Computed values

crystal	symmetry	method	volume [Å³/atom]
Nb3MoAl2B2	P3m1	DFT (LDA)	14